Computed values

With G0W0@ωB97X-D3(BJ)//ωB97X-D3(BJ), we obtain for gaseous Y(NH2) (name: amidoyttrium) (remark: not checked against measurements) a binding energy of occupied level 1 (counted from the highest, with levels of like energy grouped) of 6.0 eV, a binding energy of occupied level 2 (counted from the highest, with levels of like energy grouped) of 9.6 eV, a binding energy of occupied level 3 (counted from the highest, with levels of like energy grouped) of 12.5 eV, a binding energy of occupied level 4 (counted from the highest, with levels of like energy grouped) of 15.9 eV, a binding energy of occupied level 5 (counted from the highest, with levels of like energy grouped) of 25.3 eV and a binding energy of occupied level 6 (counted from the highest, with levels of like energy grouped) of 33.3 eV.

With DFT (r2SCAN), we obtain for an O atom (bonded to 3 In; 2.93 Å from the defect) at an O vacancy (charge 0; the missing O was bonded to 3 In and 1 Zn; nearest metals In at 1.2 Å, In at 2.2 Å, In at 2.4 Å, Zn at 2.6 Å and In at 3.6 Å) in amorphous oxide of In and Zn in the atomic ratio 2:1 (remark: such values missed their lab check; a learned potential made the glass; it may ionize in a larger cell; the sign means little, as η is near 1) a quadrupole coupling C_Q of ¹⁷O of 5.21 MHz and a field-gradient asymmetry η of 0.91.

With r²SCAN+rVV10, we obtain for 4H-SiC(000-1), with one H on each top C atom, after replacing 12.2 H per nm² by I (0.98 nm² cell) (remark: a rebuilt layer, which a real surface needn't reach; on the hexagonally stacked one of this polytype's two terraces) a mean Bader charge before the modification (surface Si bonded to 1 I of the added atoms) of 2.91 e, a mean length of the intact back bonds to C before the modification (surface Si bonded to 1 I of the added atoms) of 1.878 Å and a mean length of the intact back bonds to C after the modification (surface Si bonded to 1 I of the added atoms) of 1.832 Å.

With HSE06 on r²SCAN+rVV10 geometries, we obtain for polar orthorhombic (Pca21) HfO2 with N on 3.12% of the anion sites and compensating vacancies on 1.56% of the O sites (clamped to the polar phase's (111) plane at +2% biaxial strain, in its own lowest orientation, Hf32O61N2 cell) (remark: not checked against measurements) a calculated band gap (counting any defect levels) of 4.78 eV.

Calculations on Ta substituting for Mo at a ⟨100⟩ edge dislocation in Mo in Im-3m (Burgers vector ⟨100⟩, line along ⟨011⟩, glide plane (011), one defect per 8.9 Å of line) with RPBE on PBEsol geometries (remark: the same calculation in r2SCAN missed its lab check in other metals) yield a binding energy to the dislocation (positive if they attract) of 0.23 eV.

With r²SCAN+rVV10, we obtain for a Ta interstitial in stibnite Sb$_2$S$_3$ a distance from the Ta atom to its nearest neighbour, S (charge +5) of 2.25 Å, a distance from the Ta atom to its nearest neighbour, S (charge +3) of 2.25 Å, a distance from the Ta atom to its nearest neighbour, S (charge +1) of 2.27 Å, a distance from the Ta atom to its nearest neighbour, S (charge -1) of 2.24 Å and a distance from the Ta atom to its nearest neighbour, S (charge -3) of 2.27 Å.

Calculations on a defect pair of Sc incorporated on the Hf sublattice and Ta incorporated on the Hf sublattice in ferroelectric orthorhombic HfO$_2$ (charge +1, spin 1/2, about C1 symmetry, nucleus: Ta with 7 O at 1.89 to 2.21 Å, part of the defect, 3.48 Å from the atom with the most spin) with hybrid DFT (HSE06) (remark: transition-metal guests' couplings missed their lab check; the PAW potential made test molecules' isotropic parts too large; the electron may be partly the host's own; the isotropic part lacks core polarization; in a test radical the isotropic part was over 25% off the all-electron value) yield a principal ¹⁸¹Ta hyperfine value (smallest in size) of -0.68 MHz, a principal ¹⁸¹Ta hyperfine value (middle in size) of -1.01 MHz and a principal ¹⁸¹Ta hyperfine value (largest in size) of -1.12 MHz.

Calculations on a defect pair of F incorporated on the O sublattice and a Zn vacancy in ZnO (net spin 2 μB at charge +1 and 1 μB at charge 0) with HISS (remark: such values missed their lab check) yield an emission width at 0 K (electron capture at charge +1) of 0.48 eV.

Calculations on Y on Al's site next to Y on Al's site in wurtzite AlN in P63mc (charge -1, spin 1/2, about Cs symmetry, nucleus: N with 4 Al at 1.87 to 1.94 Å, 3.64 Å from the atom with the most spin) with r²SCAN on HSE06 geometries (remark: in a test radical the isotropic part was over 25% off the all-electron value) yield an isotropic ¹⁴N hyperfine coupling a of 23.6 MHz and an axial ¹⁴N hyperfine coupling b (A∥ = a + 2b) of 1.11 MHz.

With r²SCAN+rVV10//rev-vdW-DF2, we obtain for CH$_3$CHOH adsorbed on the Ir(111) surface precovered with 2.9 × 10^14 CH$_2$CHCH$_2$/cm² (1.03 nm² cell) (remark: the same calculation in rev-vdW-DF2 missed its lab check on clean surfaces) a formation energy (against CH4(g), H2O(g) and H2(g)) of 1.39 eV and a change in adsorption energy from the clean surface (positive if weaker) of 0.28 eV.

With optB88-vdW//rev-vdW-DF2, we obtain for the reaction Ta(CH3OH)N* → TaN* + CH3OH* on N-terminated ε-TaN(10-11) (remark: the same calculation in rev-vdW-DF2 missed its lab check) an activation barrier from the adsorbed reactant of 1.00 eV.

With DFT (r2SCAN), we obtain for TaC in Fm-3m (in shear on (111) along [11-2], other stresses relaxed) (remark: not checked against measurements; approximate; only a few wavevectors were tested) a true stress at the first instability (by a soft phonon) of 26.0 GPa and an engineering shear strain at the first instability of 10.6 %.

Calculations on a H interstitial in AlAs (net spin 1 μB at charge 0 and 0 μB at charge -1) with DD-r²SCAN (remark: one charge is never the lowest (negative U); such values missed their lab check) yield a vertical emission energy if radiative (electron capture at charge 0) of 0.81 eV and a vertical photoionization energy (hole release from charge 0) of 1.54 eV.

With transition-state theory on r²SCAN+rVV10, we obtain for the etch step H2O2(g) → H2O (near the surface, with no covalent bond to it) + O (on the site's neighbour Si and a further Ge), with the surface's Si-Ge parted (the first reaction of H2O2 near the Si-Si back bond of (*Ge)(*GeH)(*Si)SiH) on Si$_{0.5}$Ge$_{0.5}$(100)(2×1) with two H per dimer (one on each atom) (near the site: one Si that starts bonded to Si at 2.36, Si at 2.36, Si at 2.39 and Ge at 2.41 Å, 1.22 nm² cell) (remark: this method missed its lab check on barriers; another bond may react more easily; one random arrangement of the alloy) a log10 of the rate of crossing the barrier in s⁻¹ (from the gas at 1 Torr, per free site, 25 °C) of -3.8, a log10 of the rate of crossing the barrier in s⁻¹ (from the gas at 1 Torr, per free site, 250 °C) of -0.9, a log10 of the rate of crossing the barrier in s⁻¹ (from the gas at 1 Torr, per free site, 600 °C) of 0.8, a log10 of the rate constant of crossing the barrier in s⁻¹ (from the adsorbed state, 25 °C) of 1.5, a log10 of the rate constant of crossing the barrier in s⁻¹ (from the adsorbed state, 250 °C) of 6.3 and a log10 of the rate constant of crossing the barrier in s⁻¹ (from the adsorbed state, 600 °C) of 8.8.

Calculations on an ordered monolayer of the phosphonic acid C10H6F17O3P (R-PO(OH)2 → RPO3* + H2, R = 1H,1H,2H,2H-perfluorodecyl) on bare (110) surface of NiAl (3.46 molecules per nm², 2 per cell) with r²SCAN+rVV10 on rev-vdW-DF2 geometries (remark: this kind of calculation missed its lab check; such changes were mostly too negative) yield a change in work function on coating of 0.07 eV.

Calculations on an O atom (bonded to 2 In and 1 Ga; 3.06 Å from the defect) at an O vacancy (charge +2; the missing O was bonded to 3 Ga; nearest metals Ga at 2.0 Å, Ga at 2.2 Å, Ga at 2.3 Å, Ga at 3.2 Å and In at 3.5 Å) in amorphous oxide of In and Ga in the atomic ratio 1:1 with DFT (r2SCAN) (remark: such values missed their lab check; a learned potential made the glass) yield a quadrupole coupling C_Q of ¹⁷O of 4.43 MHz and a field-gradient asymmetry η of 0.57.

Calculations on the reaction O-SiH(NMe2)2* + OH → O-SiH(NMe2)(OH)* + NMe2 (ligand's substitution by a radical; following O-H* + SiH(NMe2)3 → O-SiH(NMe2)2* + HNMe2; the grafted Si is bonded to one O of the surface) on α-cristobalite SiO$_2$(101) surface with 4.9 single silanol groups/nm² (1.63 nm² cell) with HSE06-D3(BJ)//r²SCAN+rVV10 with a CCSD(T) cluster correction (remark: not checked against measurements; a higher saddle may lie on the way) yield a transition-state energy (relative to the separated reactants) of -1.56 eV, a reverse barrier (from the adsorbed products) of 0.56 eV and an overall barrier (largest rise from any state to a later one, desorption included) of 0.72 eV.

With r²SCAN ΔSCF on r²SCAN+rVV10 geometries, we obtain for a surface Zr atom (bonded to 8 O; 1.9 Å below the adsorbate-free surface's top heavy atom) beside intact adsorbed Si(OEt)4 on OH-terminated m-ZrO$_2$(-111) (4.5 bridging OH nm⁻²) (coverage 0.75 per nm²) (remark: its lab check passed, but had no case like this; its calibration, in a metal, may not carry over; a bond of the surface opens; less sure for a transition metal in a compound) a core-level Zr 3d5/2 binding energy (from the vacuum level of the adsorbate-free surface, calibrated to one measured line) of 186.31 eV.

Calculations on a Ga atom (bonded to 5 O at 1.84 to 2.34 Å) in amorphous oxide of Ga and Zn in the atomic ratio 2:1 (defect-free, quenched sample 5) with DFT (r2SCAN) (remark: such values missed their lab check; a learned potential made the glass) yield a quadrupole coupling C_Q of ⁷¹Ga of 26.0 MHz and a field-gradient asymmetry η of 0.82.

With r²SCAN+rVV10, we obtain for O vacancy near the amorphous La$_2$O$_3$/amorphous SiO$_2$ interface (1.2 Å into the amorphous SiO2 from interface 1, total charge 0, reaction: Si-Si + HF → Si-F + H-Si) (remark: one path at one site in one model; may include a change elsewhere in the stack; the products have a lower arrangement; not checked against measurements) a reverse barrier of 2.70 eV and a reaction energy (final less initial state) of -1.17 eV.

Calculations on one Cl atom on free-standing monolayer h-BN with a four-atom hole (one N and its three neighbours) whose 6 rim atoms each carry one H (at the transition state for passing through) with r²SCAN+rVV10 yield a distance from the sheet's mid-plane of 0.01 Å, a Bader charge of Cl of -0.45 e, a magnetic moment in the PAW sphere of Cl of 0.34 μB, a shortest distance from the guest Cl to the sheet's H of 2.01 Å, a shortest distance from the guest Cl to the sheet's N of 2.56 Å and a largest displacement of an atom of the sheet of 0.59 Å.

With r²SCAN-D4//ωB97X-D3(BJ), we obtain for gaseous Co(CH3NC(CH3)NCH2)(Me-amd) (Me-amd: N,N'-dimethylacetamidinate) (remark: spin-contaminated) an energy of the quintet relative to the triplet of 30.5 kJ/mol and an energy of the singlet relative to the triplet of 11.6 kJ/mol.

Calculations on a free-standing 1.13 nm thick (110) film of CoSi2 in Fm-3m (6 atomic layers, with 5 N atoms/nm² adsorbed in an ordered layer on the top face, 300 K, current along [1-10]) with DFT (r2SCAN) (remark: not checked against measurements; the adsorbed layer is unstable against desorbing as molecules) yield a ballistic conductance per width of 6.96 G₀/nm, a ballistic conductance per cross-sectional area of 0.478 ×10¹⁵ S/m², a ratio to the bulk's ballistic conductance per area of 0.599, a ratio to the bulk's conductivity (at the same constant relaxation time) of 0.366 and a ratio to the clean film's ballistic conductance (along the same crystal direction) of 0.744.

With HSE06 ΔSCF, we obtain for an O atom (bonded to 2 Si at 1.63 to 1.64 Å with an angle of 126°; 2.7 Å from the defect's centre; 1.1 Å into the amorphous SiO2 from the interface) at an O vacancy with added N (charge -1; 1.7 Å into the amorphous SiO2 from the interface) in a stack of a-SiO$_2$-coated a-InGaZnO$_4$ (model structure 2) (remark: atoms' shifts narrowly missed their lab check; one small model of the interface) a core-level O 1s binding-energy shift (relative to the same atom without the defect) of -0.58 eV.